DFT results

Q: What does GGA-PBEsol give for the (010) surface of Cs2TeO2F4 (space group C2/m) (6.3 Å film)?
A: The surface energy γ is 0.2 J/m².

Task: estimate the GGA-PBEsol result for a (010)-oriented surface of RhNi3Si2 (space group Pmc2_1, no. 26) (13.8 Å thin film).
Answer: surface energy γ 2.4 J/m²

Task: estimate the r2SCAN meta-GGA result for a (10-10)-oriented surface of MgY2S3 (space group P-3m1, no. 164) (9.8 Å thin film) (remark: doubtful: it includes the strain energy of another functional's geometry).
Answer: surface energy γ 1.3 J/m²

Q: What does GGA-PBEsol give for a (100)-oriented surface of La2Ru2Al (space group Immm, no. 71) (6.0 Å thin film)?
A: The surface energy γ is 1.3 J/m².